* K2BaMnV2O8 (P-3m1): r2SCAN+U modulus of rigidity (G) 38 GPa, tensile modulus 96 GPa
* AgIn2AsSe2 (I-4m2): r2SCAN meta-GGA modulus of rigidity (G) 17 GPa, tensile modulus 47 GPa
* Fe2CoAl (F-43m): r2SCAN meta-GGA modulus of rigidity (G) 63 GPa, tensile modulus 168 GPa
* FeCoNi3 (Cmcm, no. 63): r2SCAN meta-GGA modulus of rigidity (G) 98 GPa, tensile modulus 254 GPa